First-principles data

Compound	System	Theory	Remark	+2/+1 trap level above the valence band edge of amorphous HfO2 [eV]	+1/0 trap level above the valence band edge of amorphous HfO2 [eV]	-1/-2 trap level above the valence band edge of amorphous HfO2 [eV]
an O vacancy with added 2 H near the interface of amorphous HfO2 on amorphous SiO2	2.7 Å into the amorphous HfO2 from interface 1	HISS	one site in one model; a metastable level in HSE06; the same calculation in HSE06 missed its lab check	5.36	3.32	5.31